DFT results

| compound | symmetry | case | theory | remark | result |
|---|---|---|---|---|---|
| Sc8As3Te4S | R-3m | neutral As-on-Sc antisite (next to 2 As, 1 S and 3 Te), 32-atom cell, from the pure elements | optB88-vdW | doubtful: it includes the strain energy of another functional's geometry | formation energy 3.28 eV |
| LaAuCuGa2 | #67 | Li_Au center, 1/6 substitution | r²SCAN+rVV10 | - | D(E) averaged from about 0.4 eV below to about 0.4 eV above EF 0.522 states/eV per atom |
| Al2InGaSe2S2 | Cm | - | HSE06+D3 | - | theoretical bandgap 2.28 eV |
| Nb5Rh | #10 | - | PBEsol+DMFT | - | largest screened d-shell local moment in the paramagnetic phase 0.099 μ_B; largest instantaneous d-electron local moment 1.739 μ_B; effective mass enhancement 1.112 |